First-principles data

We ran r2SCAN on a neutral Li interstitial defect (Li_i) in PbFCl-type zirconium oxysulfide (24 atoms per supercell, pure elements as reference) and found that its formation enthalpy is 1.74 eV.

We ran PBEsol on the hexagonal lithium phosphide (10-10) surface (10.9 Å thick layer) and found that its calculated band-gap energy is 0.36 eV.